First-principles data

| Crystal | System | Theory | Remark | Adsorption energy (negative if bound) [eV] |
|---|---|---|---|---|
| BCl3 adsorbed on bare Si(100), with buckled dimers (p(2×2)) | coverage 0.85 per nm², intact | RPA+rSE@PBEsol//r2SCAN+rVV10 | not checked against measurements; at best metastable, as a reacted form is lower in r2SCAN+rVV10 | -1.13 |
| H2Se/H/Si0.5Ge0.5(100)-(2×1) with 1 ML H, i.e. one H per surface dimer atom | molecular adsorbate, areal density 0.82 nm⁻² | HSE06-D3//r2SCAN+rVV10 | not checked against measurements; one random arrangement of the alloy | -0.34 |